First-principles data

| crystal | symmetry | functional | mixing energy relative to Ba₃Hf₂O₇ and Ba₃Zr₂O₇ in the I4/mmm structure [meV/atom] |
|---|---|---|---|
| orthorhombic Ba₆HfZr₃O₁₄ (barium hafnium zirconium oxide) | Amm2 | PBEsol | 0.091 |